DFT results

Task: estimate the HSE06 result for a PbSnSSe(010) slab (No. 11) (thickness t = 8.4 Å).
Answer: ionization potential 5.08 eV

Task: estimate the HSE06 result for Sc₅S₆ (No. 12).
Answer: calculated band gap 0.00 eV

Q: What does optB88-vdW give for a Cd-on-Al substitution (site 1 of 2) in GaAl₃As₄ (No. 121) (1 of 12 replaced) (remark: doubtful: it includes the strain energy of another functional's geometry)?
A: The substitution energy is 1.68 eV.

Q: What does r²SCAN give for the neutral P self-interstitial in Ga₇P₂AsSb₄ (No. 160) (42-atom supercell)?
A: The largest shift of a host atom is 0.780 Å.

Q: What does optB86b-vdW give for Pt₂AgAuGa₄ (No. 6)?
A: The density of states within about 0.4 eV of the Fermi level is 0.277 states/eV per atom.

Q: What does r2SCAN+D3(BJ) give for a neutral H interstitial in Cd3Zn5Se8 (Pmm2) (32-atom cell)?
A: The net spin moment of the cell is 1 μB and the largest spin moment on one atom is 0.487 μB.

Q: What does PET-OMAD-S (machine-learned potential) give for RhAsTe (No. 198)?
A: The shear modulus (Hill average) is 65.89 GPa, the Young's modulus (Hill average) is 167.6 GPa, the elastic constant C11 is 235.2 GPa, the elastic constant C12 is 66.34 GPa, the elastic constant C44 is 55.78 GPa and the Poisson's ratio (Hill average) is 0.272.

Q: What does r²SCAN give for a CaMg₅Ag₂(010) slab (No. 71) (thickness t = 8.7 Å)?
A: The mean distance to the nearest neighbour is 2.818 Å, the distance between the film's outermost nuclei is 7.622 Å and the shortest distance between two atoms is 2.703 Å.